Computed values

1. Mg3ZnW4N8 (space group C2/m): HSE06 (remark: doubtful: it includes the strain energy of another functional's geometry) energy of mixing from MgWN2 and ZnWN2 in the P63/mmc structure -1.308 meV/atom